aluminum diffusion along the CSL heterointerface of Ru(0001) and Ti-terminated TiN(111), matched at 16:13 surface cells, rotated by 13.9°, TiN strained by 0.3% and 0.3% by r2SCAN (remark: this method missed its lab check; an idealized interface) -> energy of Al in the substitutional position above its ground-state configuration there 0.00 eV, energy of substitutional Al paired with an Ru-site vacancy, relative to the lowest-energy Al state there 1.58 eV